First-principles data

1. gas-phase protolysis Cu(P(CH3)3)(acac) + HI → Cu(P(CH3)3)I + Hacac, Hacac: acetylacetone (enol), acac: acetylacetonate: collision theory for hard spheres 5 Å across (remark: not checked against measurements; no saddle was found, and the real rate may be far lower) log10 of an upper bound on the rate constant in cm³ molecule⁻¹ s⁻¹ (100 °C, high-pressure limit) -9.6, log10 of an upper bound on the rate constant in cm³ molecule⁻¹ s⁻¹ (200 °C, high-pressure limit) -9.6, log10 of an upper bound on the rate constant in cm³ molecule⁻¹ s⁻¹ (300 °C, high-pressure limit) -9.5, log10 of an upper bound on the rate constant in cm³ molecule⁻¹ s⁻¹ (400 °C, high-pressure limit) -9.5
2. wz-AlN containing substitutional C and O at anion-site fractions of 2.08% and 2.08%, respectively, σ = 0, Al48CN46O cell, uniform +P → layered hexagonal → −P switching: r2SCAN+rVV10 (remark: not checked against measurements) switching barrier 213.9 meV per formula unit, energy of the reversed state relative to the start, with the dopants left in place 0.0 meV per formula unit, spontaneous polarization (half the charge switched along c) 129.7 μC/cm²
3. 1T-PtSe2-monolayer-supported Pd3 cluster, lowest in energy among the heaped or upright isomers: r2SCAN+rVV10 (remark: the heaped form may be barely stable, or a saddle) shortest Pd-Pd distance within the cluster 2.55 Å, shortest distance to a surface Se atom 2.33 Å, net Bader charge on the cluster 0.00 e, net Hirshfeld spin moment on the cluster 1.7 μB, adhesion energy against the free cluster frozen in this shape (positive if bound) 2.75 eV
4. gaseous MgFCl, name: chlorofluoromagnesium: binary-encounter-Bethe (BEB) theory on G0W0 levels//ωB97X-D3(BJ) (remark: not checked against measurements) electron energy at the peak of the ionization cross section 74 eV
5. reaction MoHCp(CO)3* + O* → MoH(cyclo[CCHCHCHCH])(CO)3* + OH* on Mo(110) precovered with 11.4 O per nm², surface cell area 1.75 nm²: rev-vdW-DF2 (remark: this method missed its lab check on clean surfaces' barriers; a bond is so stretched that an adsorbate may be little more than its pieces; it may split as it lands; the layer rearranges into a lower form than its reference; the layer has a lower arrangement that the search missed; the barrier may be far too high, as the path may not begin at the reactant's lowest pose; the layer rearranges into a higher form than its reference, and a lower one may exist) activation barrier from the separately adsorbed reactants 2.44 eV
6. amorphous Si3N4 substrate covered with NH2 at 4.3 per nm² and NH at 4.3 per nm², etch step (*N)2(*NH)Si(NH2) + HF(g) + H2O(g) → (*N)2SiF(NH2)···*NH2 + H2O(g) (HF adding across the Si-N back bond (to *NH), with H2O as the proton's relay), Si with initial-state bonds to N at 1.71, 1.71, 1.81 and 1.85 Å, in a 1.16 nm² cell: r2SCAN+rVV10 (remark: not checked against measurements; one patch of a glass that a learned potential made; one site of one small amorphous model; the surface is metastable, as it has a lower form) co-adsorption energy of both molecules before reaction (negative if bound) -1.74 eV
7. amorphous indium-gallium oxide (1:1 In:Ga), Ga atom (bonded to 4 O; 2.53 Å from the defect) at an O vacancy with one H 2.1 Å away (charge -1; as H on metal; the missing O was bonded to 1 In and 2 Ga; the metals nearest to the vacant site are Ga at 1.4 Å, In at 1.7 Å, Ga at 2.5 Å, Ga at 3.4 Å and Ga at 3.4 Å): HSE06 on r2SCAN geometries (remark: such values missed their lab check; a learned potential made the glass; the structure isn't a minimum in HSE06; metals trap two of the electrons, and in HSE06 such forms are almost never as stable as charge +1) quadrupole coupling C_Q of ⁷¹Ga -17.7 MHz
8. CH3NC(CH3)NCH2 adsorbed on Ni/Si-terminated NiSi(010) (axes b < a < c): r2SCAN+rVV10//rev-vdW-DF2 (remark: the same calculation in rev-vdW-DF2 missed its lab check on binding energies) harmonic free energy of adsorption at 10 Pa (200 °C) -2.78 eV, harmonic free energy of adsorption at 10 Pa (300 °C) -2.46 eV, harmonic free energy of adsorption at 10 Pa (400 °C) -2.14 eV
9. TaN (WC prototype), (10-11) twin boundary, O interstitial, A = 0.90 nm² per solute: DFT (PBEsol) (remark: not checked against measurements) Rice-Wang change in the work of separation per solute atom (negative if embrittling) (solute at its most stable site on either fracture surface) -2.67 eV
10. tetragonal SrTiO3 in I4/mcm, Pt on Ti's site, charge +1, spin 1/2, about C1 symmetry, nucleus: O with 1 Pt at 1.93 Å, 1 Ti at 2.07 Å and 2 Sr at 2.65 to 2.68 Å, 1.93 Å from the atom with the most spin: HSE06 hybrid DFT (remark: some of the distortion may be the host's own) principal ¹⁷O hyperfine value (smallest in size) 11.9 MHz, principal ¹⁷O hyperfine value (middle in size) 13.0 MHz, principal ¹⁷O hyperfine value (largest in size) -59.4 MHz, core-polarization part of the isotropic ¹⁷O hyperfine coupling 19.7 MHz
11. tetragonal (P42/nmc) Hf0.5Zr0.5O2 with La on 6.25% of the cation sites, compensating vacancies on 1.56% of the O sites and uncompensated vacancies on 1.56% of the O sites, stress-free, one quasi-random Hf15Zr15La2O62 cell: r2SCAN+rVV10 (remark: the tetragonal cell is distorted, and is tetragonal only on average) volume per cation site 33.86 Å³
12. SiH2Cl2 adsorbate on tetragonal WSi2(112) (Si termination) precovered with N(CH3)2 at 4.0 nm⁻², surface cell area 1.24 nm²: rev-vdW-DF2 Cl-Si bond length within the adsorbate 2.06 Å, Si-H bond length within the adsorbate 1.48 Å